Simulation summary

Q: What does PET-OMat-S (machine-learned potential) give for CSi$_{6}$Ti$_{10}$ [P$\bar{3}$1m, no. 162]?
A: The lowest optical-branch frequency at the BZ center (negative for an imaginary mode) is 117.4 cm⁻¹.

Task: estimate the DFT-PBEsol result for MoPtGa [Cmmm] (+2% uniaxial strain along [100]).
Answer: calculated energy gap 0.00 eV

Q: What does DFT-HSE06 give for Rb₃KIn₄Sb₄H₄ [R3m, #160] (remark: doubtful)?
A: The directionally averaged hole effective mass (harmonic mean) is 0.168 m₀.

Task: estimate the DFT-r2SCAN result for YSc2As3 [I4/mmm].
Answer: density of states within about 0.2 eV of the Fermi energy 0.093 states/eV per atom, polycrystalline shear modulus in the Voigt-Reuss-Hill approximation 57.97 GPa, Young's modulus (Voigt–Reuss–Hill average) 142.2 GPa, c$_{11}$ 159.7 GPa, c$_{12}$ 67.12 GPa and c$_{13}$ 32.11 GPa

Task: estimate the EAM (force field) result for MgNi$_{2}$ intermetallic [Fd$\bar{3}$m, no. 227].
Answer: polycrystalline P-wave velocity 5.975 km s⁻¹, aggregate shear-wave velocity V$_{S}$ 2.976 km s⁻¹ and Debye temperature derived from elastic moduli 405.4 K

Task: estimate the MACE-MPA-0 (machine-learned potential) result for Ca$_{4}$RuO$_{6}$ (calcium ruthenium oxide) [R$\bar{3}$c, no. 167] (-1.6% [0001] uniaxial strain).
Answer: volume per atom 13.0 Å³ per atom

Q: What does DFT-PBEsol give for Zr$_{3}$Fe$_{8}$Zn intermetallic [R3m, no. 160] (spin-unpolarized)?
A: The calculated energy gap is 0.00 eV.

Task: estimate the DFT-r2SCAN result for Sc2TaNbO8 [Pnc2] (+1.2% biaxial strain in the (001) plane).
Answer: unit cell dimension a 5.088 Å, unit-cell parameter b 4.589 Å, c 12.07 Å, density 5.793 g/cm3, mean nearest-neighbour distance 1.975 Å and minimum first-shell coordination distance d$_{min}$ of Nb 1.892 Å

Q: What does r2SCAN-L give for Ca$_{3}$In$_{2}$O$_{6}$ (calcium indium oxide) [I4/mmm, no. 139]?
A: The median of the energy distribution of optical transitions is 7.175 eV.

Q: What does DFT-PBEsol give for VCoSb (vanadium cobalt antimonide) [F$\bar{4}$3m, no. 216] (up-up-down-down spin configuration)?
A: The maximum spin magnetic moment on a single atom is 1.005 μB, the E − E(FM start) is 52.51 meV per V atom and the density of states within about 0.4 eV of the Fermi energy is 1.286 states/eV per atom.

Q: What does WC give for Al [Pa$\bar{3}$, no. 205] (remark: doubtful)?
A: The density of states within about 0.2 eV of the Fermi energy is 0.413 states/eV per atom.

Q: What does DFT (LDA) give for BeHgCdS3 [Imm2]?
A: The calculated energy gap is 0.72 eV.